DFT (r2SCAN) run on Fe2Pd5Pt2 (space group C2/m), (001) surface finished: surface energy = 1.64 J/m²
r²SCAN+rVV10 run on Bi8PdO8Br12 (space group C2/m), (001) surface plane (remark: may be polar) finished: surface energy = 0.25 J/m²
DFT (r2SCAN) run on AgAlSnSe4 (space group Imma), (100) surface plane finished: surface energy = 0.38 J/m²
r²SCAN+rVV10 run on Nb3AsS3 (space group P63/m), (21-30) surface plane finished: surface energy = 1.19 J/m²
DFT (r2SCAN) run on Sc2CO (space group P-6m2), (0001) surface plane finished: surface energy = 1.51 J/m²
DFT (r2SCAN) run on Li2CuSbS4 (space group I-42m), (101) surface plane (remark: may be polar) finished: surface energy = 0.54 J/m²
r²SCAN+rVV10 run on HfTe2 (hafnium(IV) telluride) (space group P-3c1), (0001) surface plane finished: surface energy = 0.13 J/m²
DFT (r2SCAN) run on ZnWN2 (space group R3m), (10-17) surface finished: surface energy = 2.09 J/m²
DFT-PBEsol run on La3Mg3Ni2Ag (space group P-62m), (30-31) surface plane, spin-paired calculation finished: surface energy = 0.99 J/m²
DFT (r2SCAN) run on PbTiO3 (lead(II) titanate) (space group R-3), (0001) surface plane finished: surface energy = 0.03 J/m²
DFT (r2SCAN) run on BaBi2O6 (space group P-31m), (10-11) surface plane finished: surface energy = 0.71 J/m²
DFT (r2SCAN) run on SrAl2ThO6 (space group R32), (02-21) surface plane finished: surface energy = 1.37 J/m²
r²SCAN+rVV10 run on LiGaSe2 (lithium gallium diselenide) (space group P2/m), (001) surface plane finished: surface energy = 0.11 J/m²
DFT (r2SCAN) run on Hf3Ge (space group P42/n), (130) surface finished: surface energy = 1.99 J/m²
DFT (r2SCAN) run on ZnGa11N12 (space group P31m), (10-10) surface finished: surface energy = 1.89 J/m²
DFT (r2SCAN) run on Ca7BeZn16Sb16 (space group P3m1), (10-13) surface plane (remark: perhaps lowered by a distortion) finished: surface energy = 0.46 J/m²
r²SCAN+rVV10 run on Cs3As (tricesium arsenide) (space group P63cm), (0001) surface plane finished: surface energy = 0.20 J/m²
DFT (r2SCAN) run on BeS (beryllium monosulfide) (space group Pc), (010) surface plane finished: surface energy = 0.59 J/m²
DFT (r2SCAN) run on NbGaAl (space group Imm2), (015) surface plane finished: surface energy = 1.34 J/m²
r²SCAN+rVV10 run on AcN (actinium mononitride) (space group Fm-3m), (210) surface plane finished: surface energy = 0.94 J/m²
DFT (r2SCAN) run on YSnGe (space group Cmcm), (041) surface plane finished: surface energy = 0.78 J/m²
DFT (r2SCAN) run on InP3N6 (space group I-42d), (110) surface plane finished: surface energy = 1.77 J/m²
DFT-PBEsol run on LiMg2Hf2TaN6 (space group Fddd), (010) surface plane finished: surface energy = 1.38 J/m²
DFT (r2SCAN) run on Li2ThTe3 (space group Fddd), (010) surface finished: surface energy = 0.35 J/m²